DFT results

The ligand transfer F* + SiHCl(CH3)2 → Cl* + SiHF(CH3)2, which hands Cl to a top Pb atom (originally bonded to 7 F) on β-PbF2(111) (1.35 nm² cell) was studied in r2SCAN+rVV10 (remark: not checked against measurements; may include a rearrangement of the surface), where its reaction energy to the adsorbed products, referenced to the separated reactants, excluding desorption equals -1.22 eV.
NiCl2* on CH3-precovered Ni-terminated δ-Ni2Si(100) (cell axes ordered b < a < c, 7.6 CH3 per nm²) (A = 1.05 nm²) was studied in rev-vdW-DF2 (remark: this method missed its lab check on clean surfaces; the search may have missed a lower arrangement of the layer), where its ΔE_ads (negative for stable adsorption) equals -1.55 eV and its ΔE_ads relative to the clean surface (positive = weaker adsorption) equals 2.33 eV.
Be on Al's site next to Li on Al's site in wurtzite AlN (P63mc) (charge -1, spin 1, about C1 symmetry, nucleus: Al with 4 N at 1.85 to 1.92 Å, 3.09 Å from the atom with the most spin) was studied in hybrid DFT (HSE06) (remark: the sign means little, as η is near 1), where its ²⁷Al C_Q equals 6.52 MHz and its EFG asymmetry parameter η equals 0.95.
Within r2SCAN+rVV10, W(CO)6 adsorbate on the (010) face of fluorinated β-Ga2O3, 2.9 terminal F/nm² and 8.7 bridging F/nm² (undissociated, 0.73 molecules/nm²) (remark: the surface is metastable, as it has a lower form) is found to have a net charge of the adsorbed species by Bader partitioning of 0.06 e and an adsorption-induced vacuum level shift of -0.87 eV.
N_O in α-Al2O3 (#167) (spin-polarized, total moment 0 μB at charge state +1 and 1 μB at charge state 0) was studied in DFT (r2SCAN) (remark: the spin is unsure; a lower electronic state was found; one vibration describes it poorly; such values missed their lab check), where its dimensionless Huang–Rhys coupling constant S for the defect relaxing in charge state +1 from its charge 0 geometry equals 17, its accepting-mode phonon energy ħΩ for charge state +1, along the +1/0 configuration coordinate equals 57 meV, its dimensionless Huang–Rhys coupling constant S for the defect relaxing in charge state 0 from its charge +1 geometry equals 83, its accepting-mode phonon energy ħΩ for charge state 0, along the +1/0 configuration coordinate equals 52 meV and its emission bandwidth at 0 K for electron capture by a center of charge +1 equals 1.33 eV.
Within r2SCAN on r2SCAN+rVV10 geometries, a surface Si atom (bonded to 4 Ti, and to Hf of the adsorbate; 0.1 Å above the adsorbate-free surface's top heavy atom) beside intact adsorbed HfCp(NMe2)3 on clean C54 TiSi2(001) surface (adsorbate coverage of 0.64 per nm²) (remark: the thin slab distorts; the surface is metastable, as it has a lower form; partly dissociated, with a bond stretched by over 18%; at best metastable, as a reacted form is lower) is found to have a ground-state Bader charge of Si of -0.70 e and a net Bader charge of the core-ionized silicon atom, core-hole charge included of -1.13 e.
Within ωB97M-V//ωB97X-D3(BJ), the gas-phase abstraction Cu(Me-amd) + OH → Cu(CH3NC(CH2)NCH3) + H2O (Me-amd: N,N'-dimethylacetamidinate) is found to have a κ_Eckart (highest TS, 100 °C) of 1, a κ_Eckart (highest TS, 200 °C) of 1, a κ_Eckart (highest TS, 300 °C) of 1 and a κ_Eckart (highest TS, 400 °C) of 1.
an O vacancy with added N near the interface of amorphous HfO2 on amorphous Al2O3 (0.1 Å into the amorphous Al2O3 from interface 1) was studied in HISS (remark: one site in one model; a metastable level in HSE06; includes a wider rearrangement of the stack; the same calculation in HSE06 missed its lab check), where its +3/+2 CTL referenced to the VBM of amorphous HfO2 equals 1.71 eV and its 0/-1 CTL referenced to the VBM of amorphous HfO2 equals 2.91 eV.